DFT results

HSE06 hybrid DFT run on Sc4InAlN6 in Pmm2, orthorhombic, C_N defect (site 1 of 6), 1 in 24 finished: unit-cell edge length a = 3.159 angstrom, unit-cell parameter b = 4.502 angstrom, c-axis length = 9.376 angstrom, average distance from the impurity site to the 6 nearest atoms = 2.222 angstrom, relative change in volume per atom = 0.661 %
PBEsol+SOC run on BaIr2B2 in I4/mmm, (101) surface, 7.4 Å film finished: vacuum work function = 4.18 eV